First-principles data

Q: What does PBEsol on HSE06 geometries give for the F_{N}-In_{Ga} complex in gallium nitride GaN (charge +1, spin 1/2, about Cs symmetry, nucleus: Ga with 3 N at 1.90 to 1.91 Å and 1 F at 2.10 Å, 3.33 Å from the atom with the most spin, mean of 2 alike) (remark: this charge is never the stable one)?
A: The ⁶⁹Ga quadrupole coupling constant is 74.1 MHz and the Voronoi spin population of the atom is 0.043 electrons.

Q: What does DD-PBE0 on HSE06 geometries give for the V_{O}-V_{O} complex in monoclinic Ga2O3 (charge +1, spin 1/2, on the O site with 3 Ga at a mean 1.91 Å and the O site with 3 Ga at a mean 1.87 Å, about C1 symmetry, nucleus: Ga with 2 O at 1.90 to 1.92 Å and 1 Ga at 2.56 Å, with the most spin) (remark: this charge is never the stable one; the sign means little, as η is near 1)?
A: The ⁶⁹Ga quadrupole coupling constant is 42.8 MHz.